Simulation summary

C3 Ge1 Si2 (space group No. 119), on the lattice of PbSi2C3
functional: PET-OMat-S (machine-learned potential)
remark: without LO-TO splitting
ω_max(Γ): 688 cm^-1

lead magnesium zinc selenide (Pb₆MgZnSe₈) (space group No. 10)
functional: GFN1-xTB (tight binding)
remark: without LO-TO splitting
ω_max(Γ): 193 cm^-1

Ag6STeBr2 (space group C2)
functional: PET-MAD-S 1.6 (machine-learned potential)
remark: doubtful: it relaxed to a cell whose proportions differ from the given one's by over 8%; without LO-TO splitting
ω_max(Γ): 286 cm^-1

PdIn₄ intermetallic (space group No. 12)
functional: PET-OMat-S (machine-learned potential)
remark: without LO-TO splitting
ω_max(Γ): 158 cm^-1

hafnium zirconium tin oxide (Hf₂Zr₂SnO₁₀) (space group No. 166)
functional: MACE-MPA-0 (machine-learned potential)
remark: without LO-TO splitting
ω_max(Γ): 605 cm^-1

Cd2 Pb1 S1 Se2 (space group No. 164), +2.4% biaxial strain in the (0001) plane
functional: DFT-PBE
remark: without LO-TO splitting
ω_max(Γ): 190 cm^-1

yttrium thallium germanide (YTlGe) (space group No. 63)
functional: MACE-MPA-0 (machine-learned potential)
remark: without LO-TO splitting
ω_max(Γ): 136 cm^-1

CsCl-type MgAu
functional: r²SCAN+D4
remark: without LO-TO splitting
ω_max(Γ): 207 cm^-1

Ba2SrHf3O9 (space group P4/mmm)
functional: MACE-MPA-0 (machine-learned potential)
remark: without LO-TO splitting
ω_max(Γ): 785 cm^-1

nickel silicide (NiSi₂) (space group No. 225)
functional: PET-MAD-S 1.6 (machine-learned potential)
remark: without LO-TO splitting
ω_max(Γ): 330 cm^-1

Al1 As1 Ga1 N1 (space group No. 156), +2% biaxial strain in the (0001) plane
functional: DFT-r2SCAN
remark: without LO-TO splitting
ω_max(Γ): 675 cm^-1

lanthanum scandium niobium oxide (La₂ScNbO₇) (space group No. 40)
functional: MACE-MPA-0 (machine-learned potential)
remark: without LO-TO splitting
ω_max(Γ): 826 cm^-1